We ran LAK on r2SCAN geometries on an O atom (bonded to 2 Ga and 1 Zn; 3.61 Å from the defect) at interstitial H (charge +1; as a hydroxyl; nearest metals Ga at 2.3 Å, Zn at 2.4 Å, Zn at 2.5 Å, Ga at 2.6 Å and Zn at 3.2 Å) in a-InGaZnO4 obtained at a quenching rate of 3 K ps⁻¹ (remark: such values missed their lab check; a learned potential made the glass) and found that its nuclear quadrupole coupling constant C_Q of ¹⁷O is 4.72 MHz.